Simulation summary

compound; space group; theory; remark; energy of mixing ΔE_mix (reference states: WTi2VO8 and WHf2VO8, both in space group C222) [meV atom⁻¹]
WHfTiVO8; P2; DFT (PBEsol); doubtful: the cell and its end members may not have kept one structure; 5.099